Task: estimate the r2SCAN+rVV10 result for InGeCrF6 (P3, #143) (uniaxial strain ∥ [11-20]: +1.5%) (remark: doubtful).
Answer: mean atomic volume 15.8 A^3/atom

Task: estimate the PBEsol result for SrGeN2 (I-42d, #122).
Answer: mean atomic volume 14.2 A^3/atom

Q: What does HSE06 give for TiGeSi (Cmmm, #65)?
A: The mean atomic volume is 15.0 A^3/atom.

Q: What does HSE06 give for Mo2Ru4AgAl (R-3m, #166) (uniaxial strain ∥ [0001]: -3.6%)?
A: The mean atomic volume is 14.0 A^3/atom.

Task: estimate the HSE06+D3 result for SnH4 (C2/c, #15) (at p = 3 GPa).
Answer: mean atomic volume 11.6 A^3/atom

Task: estimate the r2SCAN+rVV10 result for NiAu (P4/nmm, #129) (at p = 8 GPa).
Answer: mean atomic volume 13.3 A^3/atom

Q: What does r2SCAN+rVV10 give for HfZrS2Te2 (P-3m1, #164) (biaxially strained by +1% in the (0001) plane)?
A: The mean atomic volume is 26.8 A^3/atom.

Q: What does LDA give for MgPtPdSi (F-43m, #216)?
A: The mean atomic volume is 14.0 A^3/atom.

Task: estimate the WC result for RbNaAg2Se2 (P-3m1, #164).
Answer: mean atomic volume 24.8 A^3/atom

Q: What does r2SCAN give for Mg6ZnO7 (I4/mmm, #139) (biaxially strained by +1.6% in the (110) plane)?
A: The mean atomic volume is 9.5 A^3/atom.

Q: What does rVV10 give for hexagonal GeSb4Te7 (P-3m1, #164) (uniaxial strain ∥ [1-100]: +2.4%)?
A: The mean atomic volume is 33.4 A^3/atom.

Q: What does r2SCAN+rVV10 give for MgPb4Te2S2Se (C2/m, #12)?
A: The mean atomic volume is 28.1 A^3/atom.